First-principles data

## Ga₂Li₃N₃ (P3m1, trigonal), (101̄2) surface plane
r²SCAN results
surface energy σ: 1.44 J/m^2

## TcSc (Pm3̄m, cubic)
r²SCAN results
volume: 16.9 A^3/atom

## ScB₄ (P4/mbm, tetragonal), (221) surface plane
r²SCAN results
surface energy σ: 1.67 J/m^2

## Ni₈La₃CsGe₈ (P4/mmm, tetragonal)
r²SCAN results
magnetic moment: 0.00 μ_B/atom